Computed values

compound & space group & functional & total magnetic moment per atom [μB per atom] \\
\hline
BeIn$_{2}$GeN$_{4}$ & Pmn2$_{1}$, no. 31 & r2SCAN+rVV10 & 0.0 \\
antifluorite dimagnesium carbide & - & r2SCAN meta-GGA & 0.0 \\
Co$_{7}$Ni$_{3}$ & Amm2, no. 38 & r2SCAN meta-GGA & 1.5 \\
Cr2O3 & R-3c & r2SCAN meta-GGA & 0.0 \\